First-principles data

melt-quenched amorphous B0.32Ge0.23Zr0.23Si0.22O1.84 by r2SCAN+rVV10 (remark: a learned potential made the glass; this method failed its lab check; its conductivities tend to be low) => Allen-Feldman thermal conductivity at 100 K 0.355 W m⁻¹ K⁻¹, Allen-Feldman thermal conductivity at 150 K 0.456 W m⁻¹ K⁻¹, Allen-Feldman thermal conductivity at 200 K 0.521 W m⁻¹ K⁻¹, Allen-Feldman thermal conductivity at 250 K 0.566 W m⁻¹ K⁻¹, Allen-Feldman thermal conductivity at 400 K 0.647 W m⁻¹ K⁻¹, Allen-Feldman thermal conductivity at 500 K 0.677 W m⁻¹ K⁻¹